Calculated properties

r2SCAN+U predicts that Mn$_{5}$Ga$_{2}$O$_{8}$ (I$\bar{4}$2m, no. 121) has a magnetic moment of 0.00 μB per atom.
r2SCAN+rVV10 predicts that Sr$_{3}$Sn$_{2}$S$_{7}$ (Pbam, no. 55) has a magnetic moment of 0.00 μB per atom.
r2SCAN meta-GGA gives Ba2InF7 (P212121) a magnetic moment of 0.00 μB per atom.
r2SCAN+U predicts that LuCu3O4 (Pm-3n) (remark: the magnetic order is undecided) has a magnetic moment of 0.25 μB per atom.